inverse spinel Zn2SnO4 (space group Imma, no. 74) by r²SCANh => volume per atom 11.5 A^3/atom
Ta3O2 (space group Aem2, no. 39) by r²SCAN+rVV10 => volume per atom 14.1 A^3/atom